Relaxed structures from a DFT study of an SnS-type monolayer of SnGeSSe (Ge and Se above, Sn and S below)

They can include metastable forms, forms that only their symmetry keeps from distorting, and reference structures, such as a clean host or a free molecule. Many lattices were held, and may come from another functional.

A free-standing sheet (1 Ge, 1 S, 1 Se and 1 Sn atoms), relaxed in r2SCAN+rVV10 with the lattice free:
4
Lattice="4.4954 0 0 0 3.8701 0 0 0 17" pbc="T T F"
Sn 2.742 1.935 7.126
S 0.004 0 7.528
Se 2.145 1.935 9.762
Ge 0.422 0 9.874

A free-standing sheet (1 Ge, 1 S, 1 Se and 1 Sn atoms), relaxed in r2SCAN+rVV10:
4
Lattice="4.4954 0 0 0 3.8701 0 0 0 17" pbc="T T F"
Sn 2.452 1.935 7.223
S 0.204 0 7.444
Ge 0.204 0 9.769
Se 2.452 1.935 9.855

A free-standing sheet (1 Ge, 1 S, 1 Se and 1 Sn atoms), relaxed in r2SCAN+rVV10:
4
Lattice="4.4954 0 0 0 3.8701 0 0 0 17" pbc="T T F"
Sn 2.741 1.935 7.105
S 0.003 0 7.507
Se 2.145 1.935 9.741
Ge 0.423 3.87 9.853

A free-standing sheet (1 Ge, 1 S, 1 Se and 1 Sn atoms), relaxed in r2SCAN+rVV10:
4
Lattice="4.4954 0 0 0 3.8701 0 0 0 17" pbc="T T F"
Sn 2.05 1.935 7.097
S 0.246 0 7.527
Se 2.394 1.935 9.771
Ge 0.622 0 9.895

A free-standing sheet (1 Ge, 1 S, 1 Se and 1 Sn atoms), relaxed in r2SCAN+rVV10:
4
Lattice="4.4954 0 0 0 3.8701 0 0 0 17" pbc="T T F"
S 1.167 0 6.97
Sn 2.719 1.935 7.789
Ge 0.061 0 9.089
Se 1.367 1.935 10.151

A free-standing sheet (1 Ge, 1 S, 1 Se and 1 Sn atoms), relaxed in r2SCAN+rVV10 with the lattice free:
4
Lattice="4.0594 0 0 0 4.0594 0 0 0 17" pbc="T T F"
Sn 2.214 2.03 7.169
S 0.185 0 7.468
Ge 0.185 0 9.816
Se 2.214 2.03 9.838

A free-standing sheet (1 Ge, 1 S, 1 Se and 1 Sn atoms), relaxed in r2SCAN+rVV10 with the lattice free:
4
Lattice="4.0977 0.0334 0 0.0334 4.0977 0 0 0 17" pbc="T T F"
Sn 2.358 2.173 7.151
S 0.141 4.021 7.488
Ge 0.29 0.105 9.839
Se 2.12 1.936 9.812

A free-standing sheet (1 Ge, 1 S, 1 Se and 1 Sn atoms), relaxed in r2SCAN+rVV10:
4
Lattice="4.4954 0 0 0 3.8701 0 0 0 17" pbc="T T F"
Sn 2.452 2.071 7.208
S 0.204 3.781 7.463
Ge 0.204 0.125 9.787
Se 2.452 1.763 9.832

A free-standing sheet (1 Ge, 1 S, 1 Se and 1 Sn atoms), relaxed in r2SCAN+rVV10 while held at one point of the path of reversal:
4
Lattice="4.4954 0 0 0 3.8701 0 0 0 17" pbc="T T F"
Sn 2.11 1.934 7.103
S 0.252 0 7.482
Se 2.354 1.936 9.782
Ge 0.597 0 9.855

A free-standing sheet (1 Ge, 1 S, 1 Se and 1 Sn atoms), relaxed in r2SCAN+rVV10:
4
Lattice="4.4954 0 0 0 3.8701 0 0 0 17" pbc="T T F"
Sn 2.162 1.935 7.126
S 0.406 0 7.529
Se 2.759 1.935 9.761
Ge 4.481 0 9.874

A free-standing sheet (1 Ge, 1 S, 1 Se and 1 Sn atoms), relaxed in r2SCAN with the lattice free:
4
Lattice="4.6419 0 0 0 3.8464 0 0 0 17" pbc="T T F"
Sn 2.867 1.923 7.056
S 4.618 0 7.464
Se 2.182 1.923 9.677
Ge 0.461 0 9.803

A free-standing sheet (1 Ge, 1 S, 1 Se and 1 Sn atoms), relaxed in r2SCAN:
4
Lattice="4.6419 0 0 0 3.8464 0 0 0 17" pbc="T T F"
Sn 2.532 1.923 7.243
S 0.211 0 7.434
Ge 0.211 0 9.746
Se 2.532 1.923 9.858

A free-standing sheet (1 Ge, 1 S, 1 Se and 1 Sn atoms), relaxed in r2SCAN:
4
Lattice="4.6419 0 0 0 3.8464 0 0 0 17" pbc="T T F"
Sn 2.867 1.923 7.105
S 4.618 0 7.513
Se 2.182 1.923 9.726
Ge 0.461 0 9.853

A free-standing sheet (1 Ge, 1 S, 1 Se and 1 Sn atoms), relaxed in r2SCAN:
4
Lattice="4.6419 0 0 0 3.8464 0 0 0 17" pbc="T T F"
Sn 2.051 1.923 7.084
S 0.275 0 7.533
Se 2.461 1.923 9.758
Ge 0.699 0 9.905

A free-standing sheet (1 Ge, 1 S, 1 Se and 1 Sn atoms), relaxed in r2SCAN:
4
Lattice="4.6419 0 0 0 3.8464 0 0 0 17" pbc="T T F"
S 1.218 0 6.98
Sn 2.788 1.923 7.803
Ge 0.081 0 9.074
Se 1.399 1.923 10.143

A free-standing sheet (1 Ge, 1 S, 1 Se and 1 Sn atoms), relaxed in r2SCAN with the lattice free:
4
Lattice="4.0784 0 0 0 4.0784 0 0 0 17" pbc="T T F"
Sn 2.225 2.039 7.174
S 0.185 0 7.459
Ge 0.185 0 9.807
Se 2.225 2.039 9.84

A free-standing sheet (1 Ge, 1 S, 1 Se and 1 Sn atoms), relaxed in r2SCAN with the lattice free:
4
Lattice="4.124 0.0392 0 0.0392 4.124 0 0 0 17" pbc="T T F"
Sn 2.386 2.201 7.154
S 0.142 4.041 7.483
Ge 0.297 0.112 9.833
Se 2.126 1.941 9.81

A free-standing sheet (1 Ge, 1 S, 1 Se and 1 Sn atoms), relaxed in r2SCAN:
4
Lattice="4.6419 0 0 0 3.8464 0 0 0 17" pbc="T T F"
Sn 2.532 2.092 7.227
S 0.211 3.742 7.458
Ge 0.211 0.14 9.767
Se 2.532 1.719 9.83

A free-standing sheet (1 Ge, 1 S, 1 Se and 1 Sn atoms), relaxed in r2SCAN while held at one point of the path of reversal:
4
Lattice="4.6419 0 0 0 3.8464 0 0 0 17" pbc="T T F"
Sn 2.138 1.922 7.101
S 0.297 0 7.472
Se 2.397 1.924 9.787
Ge 0.654 3.846 9.857

A free-standing sheet (1 Ge, 1 S, 1 Se and 1 Sn atoms), relaxed in r2SCAN:
4
Lattice="4.6419 0 0 0 3.8464 0 0 0 17" pbc="T T F"
Sn 2.196 1.923 7.126
S 0.446 0 7.534
Se 2.882 1.923 9.746
Ge 4.603 0 9.874

A free-standing sheet (1 Ge, 1 S, 1 Se and 1 Sn atoms), relaxed in PBEsol with the lattice free:
4
Lattice="4.1148 0 0 0 3.9961 0 0 0 17" pbc="T T F"
Sn 2.353 1.998 7.134
S 0.108 0 7.348
Ge 0.305 0 9.712
Se 2.097 1.998 9.806

A free-standing sheet (1 Ge, 1 S, 1 Se and 1 Sn atoms), relaxed in PBEsol:
4
Lattice="4.1148 0 0 0 3.9961 0 0 0 17" pbc="T T F"
Sn 2.244 1.998 7.183
S 0.187 0 7.363
Ge 0.187 0 9.722
Se 2.244 1.998 9.852

A free-standing sheet (1 Ge, 1 S, 1 Se and 1 Sn atoms), relaxed in PBEsol:
4
Lattice="4.1148 0 0 0 3.9961 0 0 0 17" pbc="T T F"
Sn 2.353 1.998 7.163
S 0.107 0 7.378
Ge 0.305 0 9.742
Se 2.097 1.998 9.836

A free-standing sheet (1 Ge, 1 S, 1 Se and 1 Sn atoms), relaxed in PBEsol:
4
Lattice="4.1148 0 0 0 3.9961 0 0 0 17" pbc="T T F"
S 1.014 0 6.949
Sn 2.527 1.998 7.707
Ge 0.013 0 9.177
Se 1.309 1.998 10.167

A free-standing sheet (1 Ge, 1 S, 1 Se and 1 Sn atoms), relaxed in PBEsol with the lattice free:
4
Lattice="4.0303 0 0 0 4.0303 0 0 0 17" pbc="T T F"
Sn 2.198 2.015 7.175
S 0.183 0 7.366
Ge 0.183 0 9.727
Se 2.198 2.015 9.851

A free-standing sheet (1 Ge, 1 S, 1 Se and 1 Sn atoms), relaxed in PBEsol with the lattice free:
4
Lattice="4.045 0.0126 0 0.0126 4.045 0 0 0 17" pbc="T T F"
Sn 2.265 2.082 7.169
S 0.153 4.002 7.371
Ge 0.256 0.073 9.735
Se 2.131 1.948 9.844

A free-standing sheet (1 Ge, 1 S, 1 Se and 1 Sn atoms), relaxed in PBEsol:
4
Lattice="4.1148 0 0 0 3.9961 0 0 0 17" pbc="T T F"
Sn 2.244 2.062 7.175
S 0.187 3.943 7.368
Ge 0.187 0.093 9.73
Se 2.244 1.894 9.846

A free-standing sheet (1 Ge, 1 S, 1 Se and 1 Sn atoms), relaxed in PBEsol while held at one point of the path of reversal:
4
Lattice="4.1148 0 0 0 3.9961 0 0 0 17" pbc="T T F"
Sn 2.239 1.998 7.18
S 0.164 0 7.364
Ge 0.257 0 9.724
Se 2.203 1.998 9.851

A free-standing sheet (1 Ge, 1 S, 1 Se and 1 Sn atoms), relaxed in PBEsol while held at one point of the path of reversal:
4
Lattice="4.1148 0 0 0 3.9961 0 0 0 17" pbc="T T F"
Sn 2.244 2.061 7.177
S 0.187 3.943 7.372
Ge 0.187 0.092 9.733
Se 2.244 1.895 9.847

A free-standing sheet (1 Ge, 1 S, 1 Se and 1 Sn atoms), relaxed in LDA with the lattice free:
4
Lattice="4.0661 0 0 0 3.9625 0 0 0 17" pbc="T T F"
Sn 2.318 1.981 7.132
S 0.11 0 7.36
Ge 0.296 0 9.713
Se 2.082 1.981 9.794

A free-standing sheet (1 Ge, 1 S, 1 Se and 1 Sn atoms), relaxed in LDA:
4
Lattice="4.0661 0 0 0 3.9625 0 0 0 17" pbc="T T F"
Sn 2.218 1.981 7.186
S 0.185 0 7.384
Ge 0.185 0 9.732
Se 2.218 1.981 9.845

A free-standing sheet (1 Ge, 1 S, 1 Se and 1 Sn atoms), relaxed in LDA:
4
Lattice="4.0661 0 0 0 3.9625 0 0 0 17" pbc="T T F"
Sn 2.317 1.981 7.169
S 0.11 0 7.396
Ge 0.296 0 9.749
Se 2.082 1.981 9.832

A free-standing sheet (1 Ge, 1 S, 1 Se and 1 Sn atoms), relaxed in LDA:
4
Lattice="4.0661 0 0 0 3.9625 0 0 0 17" pbc="T T F"
S 0.989 0 6.964
Sn 2.508 1.981 7.694
Ge 0.001 0 9.191
Se 1.307 1.981 10.152

A free-standing sheet (1 Ge, 1 S, 1 Se and 1 Sn atoms), relaxed in LDA with the lattice free:
4
Lattice="3.9937 0 0 0 3.9937 0 0 0 17" pbc="T T F"
Sn 2.178 1.997 7.179
S 0.182 0 7.386
Ge 0.182 0 9.737
Se 2.178 1.997 9.844

A free-standing sheet (1 Ge, 1 S, 1 Se and 1 Sn atoms), relaxed in LDA with the lattice free:
4
Lattice="4.0062 0.0109 0 0.0109 4.0062 0 0 0 17" pbc="T T F"
Sn 2.24 2.058 7.173
S 0.152 3.965 7.391
Ge 0.25 0.069 9.744
Se 2.115 1.934 9.837

A free-standing sheet (1 Ge, 1 S, 1 Se and 1 Sn atoms), relaxed in LDA:
4
Lattice="4.0661 0 0 0 3.9625 0 0 0 17" pbc="T T F"
Sn 2.218 2.042 7.179
S 0.185 3.911 7.389
Ge 0.185 0.088 9.739
Se 2.218 1.884 9.839

A free-standing sheet (1 Ge, 1 S, 1 Se and 1 Sn atoms), relaxed in LDA while held at one point of the path of reversal:
4
Lattice="4.0661 0 0 0 3.9625 0 0 0 17" pbc="T T F"
Sn 2.222 1.981 7.184
S 0.16 0 7.385
Ge 0.246 0 9.734
Se 2.177 1.981 9.844

A free-standing sheet (1 Ge, 1 S, 1 Se and 1 Sn atoms), relaxed in LDA while held at one point of the path of reversal:
4
Lattice="4.0661 0 0 0 3.9625 0 0 0 17" pbc="T T F"
Sn 2.216 2.04 7.182
S 0.185 3.911 7.393
Ge 0.186 0.087 9.744
Se 2.218 1.886 9.842
